The (10-10) surface of Rb2NaRhBr6 in P-3m1 (film thickness 12.7 Å) was studied in PBEsol, where its electron affinity (EA) equals 3.63 eV.
The (101) surface of Ca3W2N6 in I4/mmm (3.8 Å film) was studied in LDA, where its electron affinity (EA) equals 2.50 eV.
The (100) surface of matlockite-type GdOCl (film thickness 3.9 Å) was studied in r2SCAN, where its electron affinity (EA) equals 2.69 eV.
The (100) surface of Na2AgAsS4 in I-4 (film thickness 10.5 Å) was studied in TASK, where its electron affinity (EA) equals 3.52 eV.
A (100)-oriented slab of Li5CuO4 (slab thickness of about 10 Å, indexed in the ordered cell, Li atoms nearest the surface replaced with Na) was studied in HISS, where its electron affinity (EA) equals 0.66 eV.
The (10-10) surface of Cd2ZnS3 in P63mc (film thickness 6.9 Å) was studied in HSE06, where its electron affinity (EA) equals 3.75 eV.
Within TASK, the (110) surface of CaGaI3 in C2/m (6.5 Å film) is found to have an electron affinity (EA) of 2.07 eV.
Within r2SCAN+rVV10, the (010) surface of NaGaO2 in Pna21 (film thickness 7.2 Å) is found to have an electron affinity (EA) of 3.09 eV.
Within r2SCAN, the (010) surface of MgCd2Te3 in Cc (film thickness 6.9 Å) is found to have an electron affinity (EA) of 3.35 eV.
Within r2SCAN, a (001) film of RbTiSe2 (about 8 Å thick (on the ordered crystal's own axes), with Te for the outermost Se) is found to have an electron affinity (EA) of 4.34 eV.
Within rMS-RPBEl, a (11-20)-oriented slab of SrGeF (slab thickness of about 8 Å, indexed in the ordered cell, Ge atoms nearest the surface replaced with Sn) is found to have an electron affinity (EA) of 3.04 eV.
Within TM, the (100) surface of TlSe-type In0.5Ga0.5Te in I4/mcm (film thickness 12.4 Å) is found to have an electron affinity (EA) of 4.76 eV.
Within HSE06, the (010) surface of InGaBP3 in Cm (film thickness 3.7 Å) is found to have an electron affinity (EA) of 3.46 eV.
The (110) surface of ordered CdSe0.5Te0.5 in I-42d (film thickness 4.4 Å) was studied in PBEsol, where its electron affinity (EA) equals 3.62 eV.
The (001) surface of MnTiO3 in Pnma (10.2 Å film) was studied in PBEsol (remark: not the ground state), where its electron affinity (EA) equals 3.83 eV.
The (001) surface of In2HfO5 in Cmcm (10.7 Å film) was studied in HSE06, where its electron affinity (EA) equals 3.30 eV.
Within HSE06, the (010) surface of BiAlTe3 in P21/m (film thickness 4.1 Å) is found to have an electron affinity (EA) of 3.49 eV.
Within N12, the (11-20) surface of HgZn3Se4 in P3m1 (10.1 Å film) is found to have an electron affinity (EA) of 3.98 eV.
Within r2SCAN+D3(BJ)-ATM, the (010) surface of ordered Sc0.6Ga0.2Al0.2N in Imm2 (film thickness 8.8 Å) is found to have an electron affinity (EA) of 2.89 eV.
The (100) surface of GdNiO3 in Pnma (film thickness 5.5 Å) was studied in PBEsol, where its electron affinity (EA) equals 5.38 eV.
The (0001) surface of SrAg2S2 in P-3m1 (film thickness 6.9 Å) was studied in PBEsol, where its electron affinity (EA) equals 3.64 eV.
Within HSE06, the (11-20) surface of MgPb2Sn2S5 in R3m (8.0 Å film) is found to have an electron affinity (EA) of 2.90 eV.
The (11-20) surface of YSeF in P63/mmc (film thickness 5.9 Å) was studied in r2SCAN, where its electron affinity (EA) equals 3.29 eV.
The (100) surface of ordered In0.2Ga0.8P0.2As0.8 in Imm2 (film thickness 8.1 Å) was studied in r2SCAN, where its electron affinity (EA) equals 3.93 eV.
The (100) surface of ordered Mg0.4Zn0.6S0.8Se0.2 in I-4m2 (film thickness 3.9 Å) was studied in PBEsol, where its electron affinity (EA) equals 3.41 eV.
Within TASK, the (10-11) surface of ilmenite-type MgGeO3 in R-3 (4.1 Å film) is found to have an electron affinity (EA) of 0.51 eV.
The (100) surface of CsAsF4 in C2 (film thickness 11.4 Å) was studied in r2SCAN, where its electron affinity (EA) equals 1.84 eV.
The (001) surface of LiMnF4 in P21/c (film thickness 13.1 Å) was studied in LDA+U, where its electron affinity (EA) equals 5.60 eV.
A 2D sheet of Bi2SSeI2 in Pm (1L) was studied in rVV10 (remark: doubtful), where its electron affinity (EA) equals 4.63 eV.
Within HSEsol, the (0001) surface of NpCl3 in P63/m (film thickness 8.4 Å) is found to have an electron affinity (EA) of 2.81 eV.
A 2D sheet of TiS2I2 was studied in r2SCAN+D3(BJ), where its electron affinity (EA) equals 5.08 eV.
The (100) surface of Ag2HgSI2 in Cmc21 (13.6 Å film) was studied in PBEsol, where its electron affinity (EA) equals 4.34 eV.